Simulation summary

According to RPBE, Si diffusion along the Σ5(210)[001] STGB in fcc Ir (remark: the same calculation in r2SCAN missed its lab check) has a Q = E$_f$ + E$_m$ along [001] (E$_f$ = 0 if no defect must form) of 2.04 eV, a Q = E$_f$ + E$_m$ along [1$\bar{2}$0] (E$_f$ = 0 if no defect must form) of 2.39 eV, an activation energy in the easiest direction minus the bulk value of -0.95 eV and a Q$_{gb}$,min − Q$_{bulk}$ + E$_{seg}$ of -2.15 eV.